{"formula": "Ir2PtNiSi4", "sg": "No. 38", "case": "-2.4% biaxial strain in the (010) plane", "xc": "PBE", "near-Fermi-level density of states (DOS, window half-width ≈ 0.2 eV) [states/eV per atom]": 0.384}
{"formula": "CoCu", "sg": "R-3m", "case": "+1.5% uniaxial strain along [11-20], other dimensions held", "xc": "MS2", "near-Fermi-level density of states (DOS, window half-width ≈ 0.2 eV) [states/eV per atom]": 0.480, "average vF [10⁵ m/s]": 5.607, "spin polarization near the Fermi level [%]": -35.25, "maximum local spin moment [μB]": 1.830}